Simulation summary

According to scalar-relativistic r²SCAN, an isolated pair of neutral Cd and Lu atoms (lowest electronic state found, spin-unrestricted) has a total spin squared ⟨S²⟩ at an interatomic distance of 0.9 Å of 3.77, a total spin squared ⟨S²⟩ at an interatomic distance of 1 Å of 3.77, a total spin squared ⟨S²⟩ at an interatomic distance of 1.1 Å of 3.77, a total spin squared ⟨S²⟩ at an interatomic distance of 1.2 Å of 3.77, a total spin squared ⟨S²⟩ at an interatomic distance of 1.3 Å of 3.75 and a total spin squared ⟨S²⟩ at an interatomic distance of 1.4 Å of 3.75.
According to r²SCAN+rVV10, CF adsorbate on the clean (0001) surface of ruthenium (coverage 0.99 per nm², intact) has an E_def,surf of 0.20 eV, an adsorbate strain energy (distortion/interaction analysis) of 0.07 eV, an adsorbate-slab interaction energy, excluding deformation energies of -5.79 eV, a nonlocal dispersion contribution to the adsorption energy of -0.18 eV, a change in zero-point energy upon adsorption of 0.09 eV and a maximum harmonic frequency of the adsorbate of 1112 1/cm.